[r2SCAN's bands fitted to HSE06's (with spin-orbit coupling)] SbSe2 (space group C2/m): electronic band gap used (HSE06 hybrid functional, spin-orbit effects included) = 1.14 eV
[r2SCAN's bands fitted to HSE06's (with spin-orbit coupling)] Sc2TeS2 (space group Immm): electronic band gap used (HSE06 hybrid functional, spin-orbit effects included) = 1.43 eV
[r2SCAN's bands fitted to HSE06's (with spin-orbit coupling)] NaSbI4 (space group C2/m): electronic band gap used (HSE06 hybrid functional, spin-orbit effects included) = 1.74 eV
[r2SCAN's bands fitted to HSE06's (with spin-orbit coupling)] PdCa4O6 (space group R-3c): electronic band gap used (HSE06 hybrid functional, spin-orbit effects included) = 3.59 eV
[r2SCAN's bands fitted to HSE06's (with spin-orbit coupling)] KAlSb4 (space group Pnma): electronic band gap used (HSE06 hybrid functional, spin-orbit effects included) = 0.70 eV
[r2SCAN's bands fitted to HSE06's (with spin-orbit coupling)] GaZn2AgSe4 (space group I-42m): electronic band gap used (HSE06 hybrid functional, spin-orbit effects included) = 1.76 eV
[r2SCAN's bands fitted to HSE06's (with spin-orbit coupling)] GeSeS (space group I2_12_12_1), temperature: 900, bands: hse06, carriers: holes, doping: 19: electronic band gap used (HSE06 hybrid functional, spin-orbit effects included) = 2.67 eV
[r2SCAN's bands fitted to HSE06's (with spin-orbit coupling)] arsenopyrite-type FeSbS: electronic band gap used (HSE06 hybrid functional, spin-orbit effects included) = 1.29 eV
[r2SCAN's bands fitted to HSE06's (with spin-orbit coupling)] BiSe2 (space group C2/m): electronic band gap used (HSE06 hybrid functional, spin-orbit effects included) = 0.70 eV
[r2SCAN's bands fitted to HSE06's (with spin-orbit coupling)] GaAg2BS4 (space group I-4): electronic band gap used (HSE06 hybrid functional, spin-orbit effects included) = 2.80 eV
[r2SCAN's bands fitted to HSE06's (with spin-orbit coupling)] GeSiO3 (space group R-3): electronic band gap used (HSE06 hybrid functional, spin-orbit effects included) = 3.63 eV
[r2SCAN's bands fitted to HSE06's (with spin-orbit coupling)] AlInCu2Te4 (space group I-4): electronic band gap used (HSE06 hybrid functional, spin-orbit effects included) = 1.54 eV
[r2SCAN's bands fitted to HSE06's (with spin-orbit coupling)] ZnCd2Te2S (space group Cmc2_1): electronic band gap used (HSE06 hybrid functional, spin-orbit effects included) = 1.76 eV
[r2SCAN's bands fitted to HSE06's (with spin-orbit coupling)] HfTeSe4 (space group P2/m): electronic band gap used (HSE06 hybrid functional, spin-orbit effects included) = 1.08 eV
[r2SCAN's bands fitted to HSE06's (with spin-orbit coupling)] SnMgAg2S4 (space group P-42m): electronic band gap used (HSE06 hybrid functional, spin-orbit effects included) = 1.58 eV
[r2SCAN's bands fitted to HSE06's (with spin-orbit coupling)] HgAg2SiSe2S2 (space group C2): electronic band gap used (HSE06 hybrid functional, spin-orbit effects included) = 1.25 eV
[r2SCAN's bands fitted to HSE06's (with spin-orbit coupling)] PbGeO3 (space group R-3): electronic band gap used (HSE06 hybrid functional, spin-orbit effects included) = 3.67 eV
[r2SCAN's bands fitted to HSE06's (with spin-orbit coupling)] clinopyroxene MgGeO3 (space group C2/c): electronic band gap used (HSE06 hybrid functional, spin-orbit effects included) = 4.61 eV
[r2SCAN's bands fitted to HSE06's (with spin-orbit coupling)] BeCdSe2 (space group I-42d), temperature: 300, bands: hse06, carriers: holes, doping: 19: electronic band gap used (HSE06 hybrid functional, spin-orbit effects included) = 2.70 eV
[r2SCAN's bands fitted to HSE06's (with spin-orbit coupling)] BeNaSb (space group P6_3/mmc): electronic band gap used (HSE06 hybrid functional, spin-orbit effects included) = 1.29 eV
[r2SCAN's bands fitted to HSE06's (with spin-orbit coupling)] AlCd2AgS4 (space group I-4): electronic band gap used (HSE06 hybrid functional, spin-orbit effects included) = 2.39 eV
[r2SCAN's bands fitted to HSE06's (with spin-orbit coupling)] melilite-type ZnSr2Ge2O7: electronic band gap used (HSE06 hybrid functional, spin-orbit effects included) = 5.04 eV
[r2SCAN's bands fitted to HSE06's (with spin-orbit coupling)] CdMgSe2 (space group Pna2_1), temperature: 300, bands: hse06, carriers: holes, doping: 19: electronic band gap used (HSE06 hybrid functional, spin-orbit effects included) = 2.52 eV
[r2SCAN's bands fitted to HSE06's (with spin-orbit coupling)] pyrochlore Y2Ge2O7 (space group Fd-3m): electronic band gap used (HSE06 hybrid functional, spin-orbit effects included) = 5.28 eV
[r2SCAN's bands fitted to HSE06's (with spin-orbit coupling)] ZnCd4Se5 (space group I-4), temperature: 900, bands: hse06, carriers: electrons, doping: 19: electronic band gap used (HSE06 hybrid functional, spin-orbit effects included) = 1.48 eV
[r2SCAN's bands fitted to HSE06's (with spin-orbit coupling)] AuK2Sb (space group Cmcm): electronic band gap used (HSE06 hybrid functional, spin-orbit effects included) = 1.39 eV
[r2SCAN's bands fitted to HSE06's (with spin-orbit coupling)] dolomite-type MgSnB2O6: electronic band gap used (HSE06 hybrid functional, spin-orbit effects included) = 5.92 eV
[r2SCAN's bands fitted to HSE06's (with spin-orbit coupling)] Cd2SiS4 (space group I-42m): electronic band gap used (HSE06 hybrid functional, spin-orbit effects included) = 3.17 eV
[r2SCAN's bands fitted to HSE06's (with spin-orbit coupling)] Ag2CdSnTe4 (space group I-4), temperature: 900, bands: hse06, carriers: electrons, doping: 19: electronic band gap used (HSE06 hybrid functional, spin-orbit effects included) = 0.55 eV
[r2SCAN's bands fitted to HSE06's (with spin-orbit coupling)] CuPN2 (space group I-42d): electronic band gap used (HSE06 hybrid functional, spin-orbit effects included) = 3.32 eV
[r2SCAN's bands fitted to HSE06's (with spin-orbit coupling)] BaSe2S (space group P2_1), temperature: 900, bands: hse06, carriers: electrons, doping: 19: electronic band gap used (HSE06 hybrid functional, spin-orbit effects included) = 2.04 eV
[r2SCAN's bands fitted to HSE06's (with spin-orbit coupling)] chalcopyrite AgInSe2 (space group I-42d), temperature: 900, bands: hse06, carriers: electrons, doping: 19: electronic band gap used (HSE06 hybrid functional, spin-orbit effects included) = 0.88 eV